r2SCAN+U predicts that Fe₉Ti₇O₂₄ (P1) has a distance between the nearest titanium and oxygen atoms of 1.86 Å and a distance between the nearest iron and oxygen atoms of 1.94 Å. DFT-r2SCAN predicts that Rh₂CrSi (I4/mmm) has a Fermi-level DOS projected onto Rh 4d orbitals (per eV per Rh atom) of 0.35, a Fermi-level DOS projected onto Cr 3d orbitals (per eV per Cr atom) of 0.65 and a Fermi-level DOS projected onto Si 3p orbitals (per eV per Si atom) of 0.11.